Compound, Space group, Case, Theory, Remark, Specific surface energy [J m⁻²]
(11-2)-oriented Sn9Sb6OSe2 surface, No. 1, -, DFT-r2SCAN, -, 0.34
(111)-oriented Ti5Si4 surface, No. 92, -, DFT-r2SCAN, -, 2.23
Cs4AsF3, Cmcm, (010) surface, r2SCAN+rVV10, -, 0.15
(100)-oriented zinc-blende boron phosphide surface, No. 216, -, DFT-r2SCAN, may be polar, 2.43